Calculated properties

formula  case  functional  remark  harmonic vibrational frequency [cm-1]
low-cristobalite SiO2(101) (single-silanol coverage: 4.9 nm⁻²)  band of the O-H stretch of weakly hydrogen-bonded OH bonded to Ga and Si (one mode per cell) at the reacting site after the step O-SiMe3* + GaMe3 → O-GaMe2* + SiMe4 (earlier: SiMe3(NMe2) binds at O-H and loses NMe2 as HNMe2), 1.6 nm² cell  DFT-PBEsol  such values missed their lab check in r2SCAN+rVV10; the product may have lower forms  3380